Calculated properties

Within a mean-field microkinetic model on rev-vdW-DF2 (worse than guessing on published processes), thermal ALD of MoSi2 on Mo/Si-terminated tetragonal MoSi2(110) from MoOCl4, then Si2H6 (doses: 10 Pa for 2 s then 100 Pa for 10 s, with 5 s purges) (remark: this model missed its lab check; some by-products' volatility is assumed; no growth of MoSi2, with solid SiO2 favoured; that may be false, as this functional puts deposition too far uphill) is found to have a net Mo growth per cycle at 400 °C of 0.00 atoms/nm² and a net Si growth per cycle at 400 °C of 0.00 atoms/nm².